compound; space group; case; functional; remark; net spin moment [μB per atom]
Ca₃Fe₂I₂O₅; I4/mmm; -; SCAN; -; 0.79
Cr₃Fe₅; Cmmm; +2% biaxial strain parallel to (001); mBEEF; doubtful; 0.73
RuSn₅U; P4/mmm; -; HSEsol; -; 0.34
LiMnRu₂; Fm-3m; -; r2SCAN; "not the ground state; doubtful"; 0.47